Computed values

α-cristobalite SiO2(101) with 4.9 single silanols per nm², reaction B-O-H* + TiCl4 → B-O-TiCl3* + HCl (next cycle's ligand exchange; following O-H* + BCl3 → O-BCl2* + HCl and then O-BCl2* + H2O → O-BCl(OH)* + HCl and then O-BCl(OH)* + H2O → O-B(OH)2* + HCl; the grafted B is bonded to one O of the surface), 1.63 nm² cell by r2SCAN+rVV10 (remark: this method missed its lab check on barriers) => forward barrier from the adsorbed state 0.88 eV, ΔE$_{TS}$ (vs. separated reactants) 0.17 eV, E$_{a}$,rev (from adsorbed products) 0.30 eV, effective barrier with desorption included (largest climb from any state to a later one along the reaction path) 0.97 eV